First-principles data

r2SCAN+rVV10 run on (101) facet of SiO2 in the α-cristobalite phase capped with 4.9 NH2 per nm², Hf atom (in Cl3Hf; bonded to 3 Cl, and to 3 N of the surface) of the adsorbed product of the step N-H* + HfCl4 → N-HfCl3* + HCl, θ = 0.61 nm⁻² (remark: one of several forms of this termination; the surface is metastable, as it has a lower form; the product may have lower forms) finished: shortest Hf–Cl bond length = 2.41 Å, maximum Hf–Cl bond length = 2.43 Å, length of the shortest bond from hafnium to surface nitrogen = 2.06 Å, longest Hf–N bond length to the surface = 2.52 Å, z − z(top heavy atom of the adsorbate-free surface) = 0.9 Å
r2SCAN+rVV10 run on hydroxylated monoclinic HfO2(-111), with 2.3 terminal OH and 2.3 bridging OH per nm², Hf atom (in Cl2Hf; bonded to 2 Cl, and to 2 O of the surface) of the adsorbed product of the step O-H* + O-HfCl3* → (O)2HfCl2* + HCl (earlier: HfCl4 binds at O-H and loses Cl as HCl), coverage 0.76 per nm² (remark: the product may have lower forms) finished: shortest Hf–Cl bond length = 2.35 Å, maximum Hf–Cl bond length = 2.39 Å, length of the shortest bond from hafnium to surface oxygen = 1.87 Å, longest Hf–O bond length to the surface = 1.92 Å, z − z(top heavy atom of the adsorbate-free surface) = 0.9 Å
r2SCAN+rVV10 run on pristine (0001) facet of β-phase Si3N4, Hf atom (bonded to 4 Cl, and to 3 N of the surface) of intact adsorbed HfCl4, θ = 0.67 nm⁻² (remark: the surface is metastable, as it has a lower form; partly dissociated, with a bond stretched by over 18%) finished: shortest Hf–Cl bond length = 2.38 Å, maximum Hf–Cl bond length = 2.74 Å, hafnium–nitrogen bond distance to the surface = 2.21 Å, z − z(top heavy atom of the adsorbate-free surface) = 0.8 Å
r2SCAN+rVV10 run on hydroxylated monoclinic ZrO2(-111), with 4.5 bridging OH per nm², Hf atom (bonded to 4 Cl, and to 2 O of the surface) of intact adsorbed HfCl4, coverage 0.75 per nm² (remark: a bond of the surface opens) finished: shortest Hf–Cl bond length = 2.37 Å, maximum Hf–Cl bond length = 2.55 Å, length of the shortest bond from hafnium to surface oxygen = 2.09 Å, longest Hf–O bond length to the surface = 2.10 Å, z − z(top heavy atom of the adsorbate-free surface) = 1.4 Å
r2SCAN+rVV10 run on θ-TaN(0001), with a full layer of NH in the places of the next N, Hf atom (in Cl3Hf; bonded to 3 Cl, and to 3 N of the surface) of the adsorbed product of the step N-H* + HfCl4 → N-HfCl3* + HCl, θ = 1.12 nm⁻² (remark: an idealized termination; the product may have lower forms) finished: shortest Hf–Cl bond length = 2.41 Å, maximum Hf–Cl bond length = 2.49 Å, length of the shortest bond from hafnium to surface nitrogen = 2.08 Å, longest Hf–N bond length to the surface = 2.30 Å, z − z(top heavy atom of the adsorbate-free surface) = 1.5 Å
r2SCAN+rVV10 run on clean TiN(100), Hf atom (in Cl3Hf; bonded to 3 Cl, and to N of the surface) of the adsorbed product of the step HfCl4 → HfCl3* + Cl*, θ = 0.86 nm⁻² (remark: the program warned about the relaxation's electronic state; the product may have lower forms) finished: shortest Hf–Cl bond length = 2.36 Å, maximum Hf–Cl bond length = 2.39 Å, hafnium–nitrogen bond distance to the surface = 2.02 Å, z − z(top heavy atom of the adsorbate-free surface) = 2.1 Å